DFT results

| crystal | system | functional | remark | binding energy (positive if bound) relative to interstitial H 3.9 Å into the amorphous SiO2 (Fermi level at mid-gap of GaN) [eV] |
|---|---|---|---|---|
| an O vacancy with added H near the interface of SiO2 on the polar faces of GaN | 0.7 Å into the amorphous SiO2 from interface 1, the Ga face, (0001), of GaN against SiO2 | r2SCAN | one site in one model; not checked against measurements | 0.08 |